Within DFT (r2SCAN), an In dangling bond (backed by two P and one O) with Si in place of the In near the interface of Al2O3 on In-terminated InP(001) (0.4 Å into the InP from interface 1, the upper cation-terminated (001) face of InP against Al2O3) (remark: one site in one model; one charge is only metastable; a nearby site is lower; a lower state of another sort isn't counted; the same calculation in HSE06 missed its lab check) is found to have a Fermi level position above the InP VBM where the stable charge state changes between 0 and -1 of 2.63 eV.
H_i near HfO2/In-terminated InP(001) (6.2 Å into the InP from interface 2, the lower cation-terminated (001) face of InP against HfO2, bonded to 1 P at charge +1, bonded to 1 In at charge -1) was studied in DFT (r2SCAN) (remark: one site in one model; one charge is only metastable; its depth differs with its charge; the same calculation in HSE06 missed its lab check), where its Fermi level position above the InP VBM where the stable charge state changes between +1 and 0 equals 1.37 eV and its Fermi level position above the InP VBM where the stable charge state changes between +1 and -1 equals 1.02 eV.